With HSE06, we obtain for a Hf atom occupying an Al lattice site complexed with a Hf atom occupying an Al lattice site in w-aluminum nitride (charge +1, spin 1/2, about Cs symmetry, nucleus: Al with 4 N at 1.88 to 1.89 Å, 3.19 Å from the atom with the most spin, mean of 2 alike) a quadrupole coupling eQVzz/h of ²⁷Al of 2.56 MHz, a field-gradient asymmetry η of 0.08, a net spin on the atom (in its Voronoi cell) of 0.004 electrons, a net s spin on the atom (in its PAW sphere) of 0.002 electrons and a net p spin on the atom (in its PAW sphere) of 0.002 electrons.
With r2SCAN on HSE06 geometries, we obtain for Ni on Al's site in alpha-Al2O3 (R-3c) (charge -1, spin 1, about C3 symmetry, nucleus: Al with 6 O at 1.82 to 1.98 Å, 3.52 Å from the atom with the most spin, mean of 3 alike) a quadrupole coupling eQVzz/h of ²⁷Al of -3.34 MHz and a net spin on the atom (in its Voronoi cell) of 0.002 electrons.